Computed values

Crystal & Symmetry & Functional & Remark & Result \\
\hline
Pnma LaScO3(100) on F-43m BP(110) & - & r2SCAN+rVV10 with HSE06 band edges & - & valence offset (film less substrate) -3.04 eV; conduction offset (film less substrate) 0.846 eV \\
I4/mcm W2B (001) covered by Fm-3m PtSn2 (111) & - & r2SCAN+rVV10 & - & work of separation 2.71 J/m²; shortest distance across 2.66 Å; contact potential -0.815 eV \\
Fd-3m La2Zr2O7 (110) covered by F-43m BeTe (110) & - & r2SCAN+rVV10 & - & work of separation 0.962 J/m²; shortest distance across 1.53 Å; interface dipole 1.97 eV \\
Fm-3m Al (100) covered by Pm-3m ScAl3 (100), fit 3 & - & r2SCAN+rVV10 & - & work of separation 2.34 J/m²; shortest distance across 2.73 Å; contact potential -0.523 eV \\
Pm-3m PrCd (110)/Pm-3m SrTiO3 (110) & - & r2SCAN+rVV10 with HSE06 band edges & this method failed a lab check: a barrier's change between two metals on one substrate; 4f levels left out & electron barrier 0.0677 eV; hole barrier 3.27 eV \\
P63/mmc PtSb(10-11) on Pmn21 Ag3AsS4(110) & - & r2SCAN+rVV10 with HSE06 band edges & this method failed a lab check: a barrier's change between two metals on one substrate & electron barrier 0.581 eV; hole barrier 1.01 eV \\
Cmc21 Ca3Ti2O7 (100) covered by Fd-3m LuRh2 (100) & - & r2SCAN+rVV10 & - & shortest distance across 2.06 Å; interface dipole 1.62 eV \\
ZrSe2 monolayer contacted by Ta (100) & - & r2SCAN+rVV10 with HSE06 band edges & the sheet didn't stay whole; this method failed a lab check: a barrier's change between two contacts, against spectra & electron barrier 0.631 eV; hole barrier 0.411 eV \\
R-3m Th3N4 (0001)/P63/mmc MoSe2 (0001) & - & r2SCAN+rVV10 with HSE06 band edges & - & valence offset (film less substrate) 0.448 eV; conduction offset (film less substrate) 1.28 eV \\
Fm-3m Cu(100) on I-42m Ag2BaGeS4(001) & - & r2SCAN+rVV10 with HSE06 band edges & this method failed a lab check: a barrier's change between two metals on one substrate & electron barrier 0.361 eV; hole barrier 1.27 eV \\
interface of AlN with Ga0.5Al0.5N, pseudomorphic on Al0.35Ga0.65N(0001) & - & HSE06+SOC & - & electron barrier from the first layer into the second -0.797 eV; theoretical first layer's gap 5.27 eV; theoretical second layer's gap 4.27 eV \\
Cm InGa3N4 (010) [wurtzite (11-20)]/Cm AlGa3N4 (010) [wurtzite (11-20)] & - & r2SCAN+rVV10 with HSE06 band edges & - & valence offset (film less substrate) 0.446 eV; conduction offset (film less substrate) -1.10 eV \\
F-43m HoNiSb (110)/I4/mmm Ba4Sb2O (001) & - & r2SCAN+rVV10 with HSE06 band edges & 4f levels left out & valence offset (film less substrate) 0.491 eV; conduction offset (film less substrate) -0.0514 eV \\
I41/amd CaCrO4 (100) covered by Fm-3m Xe (111) & - & r2SCAN+rVV10 & - & work of separation 0.190 J/m²; shortest distance across 3.42 Å; interface dipole -0.146 eV \\
F-43m GaN (111)A/Pmc21 AlInN2 (010) [wurtzite (10-10)] & - & r2SCAN+rVV10 with HSE06 band edges & - & valence offset (film less substrate) -0.112 eV; conduction offset (film less substrate) 0.377 eV \\
film of Ni (001) on rock salt-structured NaF (001) & - & r2SCAN+rVV10 & - & spacing 2.32 Å \\
Ir on Si(001) & - & DFT-r2SCAN & - & interface energy -1.72 J/m² \\
Sc3GeN2 & P63/mmc & DFT-r2SCAN & - & volume 14.0 Å³ per atom \\
P-3m1 BaMg2As2 (0001) covered by R3m BaTiO3 (11-20) & - & r2SCAN+rVV10 & - & work of separation 0.958 J/m²; shortest distance across 1.95 Å; interface dipole -0.437 eV \\
V4MoMn & P4/mmm & DFT-r2SCAN & - & magnetic moment 0.00 μB per atom \\
Ru2Si/InP (100) stack & - & DFT-r2SCAN & - & interface energy 0.589 J/m² \\
P-3m1 SrZn2P2 (0001)/F-43m GaAs (111)B & - & r2SCAN+rVV10 with HSE06 band edges & - & valence offset (film less substrate) -0.232 eV; conduction offset (film less substrate) -0.0921 eV \\
film of Pt (111) on paratellurite-structured TeO2 (100) & - & r2SCAN+rVV10 with HSE06 band edges & - & electron barrier 2.44 eV \\
P-6m2 MoP (10-10)/P4/nmm BaHBr (001) & - & r2SCAN+rVV10 with HSE06 band edges & this method failed a lab check: a barrier's change between two metals on one substrate & electron barrier 2.82 eV; hole barrier 1.26 eV \\
Fm-3m NaI (100)/F-43m AlAs (100) & - & r2SCAN+rVV10 with HSE06 band edges & - & valence offset (film less substrate) -0.866 eV; conduction offset (film less substrate) 1.62 eV \\
Pm-3m HoMg(100) on Cmc21 Y3GaO6(110) & - & r2SCAN+rVV10 with HSE06 band edges & this method failed a lab check: a barrier's change between two metals on one substrate; 4f levels left out & electron barrier 1.19 eV; hole barrier 4.25 eV \\
P41212 SiO2 (101) covered by I41/a SrAu2O4 (110) & - & r2SCAN+rVV10 & - & shortest distance across 1.59 Å; interface dipole -0.857 eV \\
Fm-3m DyH2 (111) covered by R-3m Sb (0001) & - & r2SCAN+rVV10 & - & work of separation 0.829 J/m²; shortest distance across 3.04 Å; contact potential 1.11 eV \\
P3121 Te (10-10) covered by Pnma IrSi (101) & - & r2SCAN+rVV10 & - & shortest distance across 2.52 Å; interface dipole 0.629 eV \\
P4/nmm Ta2Se (001) covered by I4/mcm Nb5Si3 (100) & - & r2SCAN+rVV10 & - & work of separation 1.29 J/m²; shortest distance across 2.51 Å; contact potential 0.636 eV \\
Pnnm OsSb2 (110)/P63/mmc MoTe2 (0001) & - & r2SCAN+rVV10 with HSE06 band edges & - & valence offset (film less substrate) -0.159 eV; conduction offset (film less substrate) -0.483 eV \\
film of Sn (100) on rhombohedral trifluoride-structured AlF3 (11−20) & - & r2SCAN+rVV10 & - & spacing 2.60 Å \\